Computed values

Within transition-state theory on HSE06-D3(BJ)//r²SCAN+rVV10, the reaction PH2* → PH* + H* (decomposition of an adsorbed fragment; the group's H moves to a surface Sb atom that is three or more bonds from its site, and its P atom bonds to a surface Ga atom that is two bonds from its site) at two bonded surface atoms (Ga-PH2 and Sb-H) on otherwise clean GaSb(110) (1.58 nm² cell) (remark: r2SCAN+rVV10 missed its lab check on barriers; the surface rearranged as it relaxed) is found to have a common logarithm of the reaction rate constant over the barrier (s⁻¹) at T = 400 °C of -1.1, a common logarithm of the reaction rate constant over the barrier (s⁻¹) at T = 550 °C of 1.3 and a common logarithm of the reaction rate constant over the barrier (s⁻¹) at T = 700 °C of 2.9.